First-principles data

We ran r2SCAN+rVV10 on triclinic Li3O3Sc [P1] and found that its calculated energy gap is 5.03 eV.
When rhombohedral CaSeSrTe [R3m] is calculated with r2SCAN+rVV10, the formation energy ΔEcp relative to the most competing phases is 55 meV/atom.